1. RhGe in Pnma, (010) surface: r²SCAN work function 4.61 eV